DFT results

- a-Si3N4 slab terminated by NH2 (4.3 nm⁻²) and NH (4.3 nm⁻²), reaction [C5H7O2]* + RuO4 → [C5H7O2]O2RuO2* at a full inhibitor layer of acetylacetone (enol) (bound by Hacac + NH2* → C5H7O2* + NH3; 3.4 per nm²), less one molecule per cell,, A = 1.16 nm², P = 10 Pa: transition-state theory on rev-vdW-DF2//r2SCAN+rVV10 (remark: not checked against measurements; an unconfirmed saddle; its edge-sharing tetrahedra may be unusually reactive; one patch of a glass that a learned potential made; the product can fall back, so it assumes a further step that takes 1 s; the slab has a lower form; with estimated vibrations) log10 of the site-normalized net reaction rate in s⁻¹ at 150 °C, with competing channels neglected 1.7, log10 of the site-normalized net reaction rate in s⁻¹ at 250 °C, with competing channels neglected 0.6, log10 of the site-normalized net reaction rate in s⁻¹ at 350 °C, with competing channels neglected -1.5
- InGaZnO4 (R3m) with Ti on 6.25% of the Zn sites (7.7×10²⁰ cm⁻³), crystal with Ga and Zn in separate layers, periodic array of neutral dopants, at the undoped r2SCAN lattice, no spin-orbit coupling: LAK on r2SCAN geometries (remark: not checked against measurements) valence-band shift ΔE_v relative to the undoped crystal, aligned at the host cores -0.070 eV, Bloch character retained by the valence band edge 79 %, Ti-projected weight of the valence-band edge 0.2 %, conduction-band shift ΔE_c relative to the undoped crystal, aligned at the host cores -0.011 eV, retained spectral weight at the conduction band minimum (CBM) 99 %, projection of the CBM state onto Ti 0.3 %
- SiI2OCH(CH2N(CH3)2)(CH3) adsorbed on Si-terminated NiSi2(111): rev-vdW-DF2 q_Bader(ads) -0.21 e, ΔWF on adsorption, 1.54 nm² per adsorbate -0.60 eV, highest-frequency harmonic mode of the adsorbate 3089 cm-1
- hydrogenated amorphous silicon carbonitride (SiCN:H) with 39% H (modelled as Si36N22C28H54), reaction Si-CH3 + HBr → Si-Br + CH4 of one molecule with one Si-CH3 bond, at one 1.86 Å bond picked as typical, with the attacked Si bonded to 2 N and 2 C, and the leaving C to 3 H and 1 Si at angles of 110°, 110° and 113° to the bond: r2SCAN+rVV10 (remark: barely checked against measurements; the glass is a bond-switching model; probably about 0.2 eV too low, to judge by coupled cluster on molecules; the highest of 2 saddles) ΔE‡ (relative to the separated gas molecule and glass) 0.96 eV, E_TS − E(lowest state of the molecule beside the bond) 1.11 eV
- gas-phase electron-impact dissociative ionization TaF5(CO) + e⁻ → F⁺ + TaF4(CO) + 2e⁻: B2GP-PLYP-D3(BJ)//ωB97X-D3(BJ) (remark: not checked against measurements) thermochemical threshold E_th(0 K) 23.39 eV
- gas-phase dissociation Sn(tBu)(NMe2)3 → Sn(tBu)(NMe2)2 + NMe2: ωB97M-V//ωB97X-D3(BJ) (remark: not checked against measurements) BDE at 0 K 2.49 eV
- In substituting for Te in free-standing monolayer 2H-MoTe2: rev-vdW-DF2 (remark: not checked against measurements) q = 0 formation energy w.r.t. solid In and solid Te 2.49 eV
- GaN with SiO2 films on its polar faces, Si atom (bonded to 3 O at 1.61 to 1.65 Å and 1 Si at 2.42 Å; 1.4 Å from the defect's centre; 5.1 Å into the amorphous SiO2 from the interface at the Ga face (0001) of GaN) at an O vacancy (charge 0; 4.4 Å into the amorphous SiO2 from the interface at the Ga face (0001) of GaN) in a stack: HSE06 ΔSCF (remark: atoms' shifts narrowly missed their lab check; one small model of the interface; the frozen core made Si's shifts 12% too large in test molecules) Si 2p BE shift (reference: mean peak position inside the amorphous SiO2, defect absent) -0.69 eV
- SiHMe3 adsorbed on α-quartz SiO2(0001) with 9.7 geminal silanols per nm², coverage 0.70 × 10¹⁴ cm⁻², molecular state: r2SCAN+rVV10 total Bader charge summed over the adsorbate atoms, net of nuclear charge 0.02 e, adsorbate-induced shift of the vacuum level -0.20 eV
- monoclinic (P21/c) Hf0.5Zr0.5O2 with Ti on 6.25% of the cation sites, clamped to the polar phase's (001) plane at -2% biaxial strain, in its own lowest orientation, one quasi-random Hf15Zr15Ti2O64 cell: r2SCAN+rVV10 mass per unit volume 8.040 g cm⁻³, effective polar phonon wavenumber 360 cm-1
- polar Pca2₁ phase of ZrO2 with 3.12 cat.% Sr and compensating vacancies on 1.56% of O sites, film orientation (111), biaxial strain +1%, one Zr31SrO63 SQS, switching path: uniform, polar ↔ spacer layer swap: LDA (remark: not checked against measurements) polarization switching barrier 37.2 meV per formula unit, energy difference between the reversed and initial states at fixed dopant positions 17.7 meV per formula unit, ½ΔP on switching, c-axis component 49.6 μC cm⁻²
- one Pd atom on free-standing pristine monolayer 1H-MoS2, at 4% biaxial tension: HSE06+rVV10 on r2SCAN+rVV10 geometries (remark: the same calculation in r2SCAN+rVV10 missed its lab check) maximum binding energy over all sites, relative to the free atom (positive = bound) 2.38 eV, transition-state energy for penetration relative to the free atom 0.53 eV